Compound, Space group, System, Theory, Remark, Result, experiment
FePdNi, #107, -, mBEEF, -, N(E) within ~0.2 eV of EF 0.641 states/eV per atom; mean carrier speed at the Fermi energy 4.704 10⁵ m/s; spin polarisation near the Fermi level -50.39 %; maximum site-projected spin moment 3.109 μB; energy difference ΔE with respect to the C2/m phase 19.24 meV per atom, -
GaN4, #12, -, MS1, -, N(E) within ~0.2 eV of EF 0.296 states/eV per atom, -
WAs, P63/mmc, -, PBEsol, -, N(E) within ~0.2 eV of EF 0.696 states/eV per atom, -
Au4CuZnGa2, P4/mmm, -, rMS-RPBEl, -, N(E) within ~0.2 eV of EF 0.283 states/eV per atom, -
Ti3VN4, #65, biaxially strained by -0.75% in the (001) plane, LDA, -, N(E) within ~0.2 eV of EF 0.481 states/eV per atom, -
CoFe5, #38, "under uniaxial strain of +2.4% in the [100] direction, other dimensions fixed", r²SCAN, -, N(E) within ~0.2 eV of EF 0.939 states/eV per atom; spin polarisation near the Fermi level -74.04 %; maximum site-projected spin moment 2.629 μB, -
Nb4InGaC2, #187, biaxially strained by -0.8% in the (0001) plane, TM, -, N(E) within ~0.2 eV of EF 0.434 states/eV per atom, -
Co3NiAl2, #8, -, HSE06, -, N(E) within ~0.2 eV of EF 0.251 states/eV per atom; spin polarisation near the Fermi level -13.53 %; maximum site-projected spin moment 1.794 μB, -
MnP-type nickel germanide, -, [001] axis strained uniaxially by -0.5%, LDA, -, N(E) within ~0.2 eV of EF 0.290 states/eV per atom, -
MnPd2Ni6, #12, -, PBEsol, -, N(E) within ~0.2 eV of EF 1.309 states/eV per atom; spin polarisation near the Fermi level -59.61 %; maximum site-projected spin moment 3.272 μB, -
CuAu-I-type MnRh, -, in the VRh lattice, PBEsol+SOC, -, N(E) within ~0.2 eV of EF 1.473 states/eV per atom; maximum site-projected spin moment 2.858 μB; maximum magnitude of the site-projected orbital moment 0.027 μB, "unstrained MnRh (tetragonal CuAu (L1_0) type, P4/mmm): ordered moment 2.3 μB (for Mn, 77 K, neutron diffraction)"
Zr2C (dizirconium carbide), #164, -, PBEsol, -, N(E) within ~0.2 eV of EF 0.694 states/eV per atom; mean carrier speed at the Fermi energy 2.873 10⁵ m/s; Voigt–Reuss–Hill shear modulus 53.53 GPa; Hill-averaged Young's modulus 139.8 GPa; single-crystal elastic constant C11 288.5 GPa; single-crystal elastic constant C12 51.41 GPa, -
Y2Sn, #129, -, LDA, "doubtful: the average over energy may be far from the value at the Fermi level itself, and can even change the other way", N(E) within ~0.2 eV of EF 0.796 states/eV per atom, -
YFeGe, #129, -, MS0, "doubtful: the cells may be in different spin or electronic states, so their differences needn't come from the stated change", N(E) within ~0.2 eV of EF 0.737 states/eV per atom, -
Pb2MgZnS4, Pmmm, on the lattice of Pb2MgZnSe4, PBEsol, -, N(E) within ~0.2 eV of EF 0.145 states/eV per atom, -
Cu4InSn2Sb, #139, -, r²SCAN+rVV10, -, N(E) within ~0.2 eV of EF 0.428 states/eV per atom, -
CoPdSi, #194, -, revTPSS, -, N(E) within ~0.2 eV of EF 0.609 states/eV per atom, -
RuRhNiAg, #35, -, HSE06, -, N(E) within ~0.2 eV of EF 0.737 states/eV per atom; mean carrier speed at the Fermi energy 4.981 10⁵ m/s, -
TiRhCu2Ni2, #44, -, revTPSS, -, N(E) within ~0.2 eV of EF 0.806 states/eV per atom, -
CoPdNi6, #187, -, optB88-vdW, -, N(E) within ~0.2 eV of EF 1.706 states/eV per atom; spin polarisation near the Fermi level -81.12 %; maximum site-projected spin moment 1.758 μB, -
ZnMnSi, #129, -, PBEsol, not the ground state, N(E) within ~0.2 eV of EF 0.472 states/eV per atom; spin polarisation near the Fermi level -0.85 %; Voigt–Reuss–Hill shear modulus 54.68 GPa; Hill-averaged Young's modulus 145.2 GPa; single-crystal elastic constant C11 207.5 GPa; single-crystal elastic constant C12 114.5 GPa, -
1T-niobium diselenide, #164, -, HSE06+D3(BJ), -, N(E) within ~0.2 eV of EF 0.415 states/eV per atom; mean carrier speed at the Fermi energy 6.553 10⁵ m/s, -
TiNbWRu3, #99, -, r²SCAN, -, N(E) within ~0.2 eV of EF 0.861 states/eV per atom, -
Zr4TaN4, I4/m, -, LDA (VWN), -, N(E) within ~0.2 eV of EF 0.328 states/eV per atom, -